Calculated properties

compound & symmetry & case & theory & d(Si–N) of the most stretched bond at biaxial strain ε = 0% [Å] & d(Si–N) of the most stretched bond at biaxial strain ε = 0.8% [Å] & d(Si–N) of the most stretched bond at biaxial strain ε = 2% [Å] & d(Si–N) of the most stretched bond at biaxial strain ε = 4% [Å] & d(Si–N) of the most stretched bond at biaxial strain ε = 6% [Å] & d(Si–N) of the most stretched bond at biaxial strain ε = 8% [Å] \\
\hline
hexagonal silicon nitride (Si$_{3}$N$_{4}$) & P6$_{3}$/m, hexagonal & β-Si3N4-type structure, in biaxial tension in (11-20), equal strains in the plane, free along its normal & r²SCAN & 1.735 & 1.746 & 1.763 & 1.793 & 1.823 & 1.856 \\